Computed values

PBE+D3(BJ) predicts that a sheet of WSSe (R3m) (2 layers) has an avg. NN distance rNN of 2.454 angstrom, a height difference Δz between the highest and lowest atoms of 9.476 angstrom and an average interlayer spacing of 6.214 angstrom.
PBE gives a neutral Hg monovacancy (site 3 of 6) in Hg₆Se₅Te (P3m1) (36-atom cell) (remark: doubtful) a total spin moment per cell of 0.179 μ_B and a maximum spin magnetic moment on a single atom of 0.016 μ_B.
PBE0@PBE predicts that β-germanium nitride has a computed VBM–CBM gap of 4.17 eV.
HSE06@PBE predicts that the (100) facet of ordered Cs₀.₅Rb₀.₅O (Imm2) (6.3 Å film) has a computed VBM–CBM gap of 2.15 eV.
PBEsol predicts that the (100) facet of marcasite-type osmium diantimonide (8.9 Å film) has an E_vac − EF of 4.61 eV.
GFN1-xTB (tight binding) gives GaAlIn₃N₅ (Cm) a shear modulus (VRH average) of 37.32 GPa, an aggregate Young's modulus Y (VRH) of 97.48 GPa, a maximum zone-centre phonon frequency ω_max of the modelled cell of 492.1 cm^-1, a Voigt-Reuss-Hill Poisson ratio ν_VRH of 0.306, a theoretical Vickers hardness (Hv, empirical model) of 5.636 GPa and a longitudinal acoustic velocity (polycrystalline average) of 4.893 km/s.
WC gives the (110) facet of PtMg₂Li (Fm3̄m) (11.3 Å film) a density of states within about 0.2 eV of the Fermi energy of 0.398 states/eV per atom.
PBEsol gives C at the N position in ordered Ga₀.₂₅Al₀.₇₅N (P4̄3m) (12.5% C) a total spin moment per cell of 0.991 μ_B and a maximum spin magnetic moment on a single atom of 0.297 μ_B.
r2SCAN predicts that a neutral Y-on-Zr antisite in a sheet of YZrCl2 (36-atom cell) (remark: doubtful) has a density of states within about 0.4 eV of the Fermi energy of 0.624 states/eV per atom.
PBE0 gives the neutral Mo self-interstitial in ordered Mo₀.₅W₀.₅S₂ (P6̄m2) (under -1% of biaxial strain in the (0001) plane, 24-atom cell) a computed electronic gap between occupied and empty levels of 0.000 eV.
HSE06@PBE gives ZnMgSi₂N₄ (P2₁) a computed largest spacing between adjacent energy levels near the Fermi level of 5.152 eV and a computed electronic gap between occupied and empty levels of 5.152 eV.
LDA predicts that Mo at the Zr position in ZrHf₂CN₂ (I4/mmm) (1 in 5) has a density of states within about 0.4 eV of the Fermi energy of 0.255 states/eV per atom.
RPBE gives neutral antisite Co on the Ce sublattice in Co₂CeSi₂ (I4/mmm) (25-atom cell, from the pure elements) (remark: doubtful: it includes the strain energy of another functional's geometry) an E_f of 3.14 eV.
PBE0 gives In at the Zn position in ZnKP (P6₃/mmc) (under -1% of biaxial strain in the (0001) plane, 1 in 8) a computed largest spacing between adjacent energy levels near the Fermi level of 1.266 eV and a computed electronic gap between occupied and empty levels of 0.000 eV.
PBE+D3(BJ) predicts that a sheet of NbMoSe4 (Cm) (3 layers) has an E_vac − EF of 5.52 eV.
PBE gives Co₂VTiSi₂ (P2₁/m) a V/N of 12.6 Å³ per atom.